DFT results

When MgGa$_{2}$SSe$_{3}$ (P1) (uniaxially strained by +1% along [001]) is calculated with PET-OMAD-S (machine-learned potential), the E$_{strain}$ is 0.397 meV per atom and the uniaxial stress σ (positive in tension) is 0.526 GPa.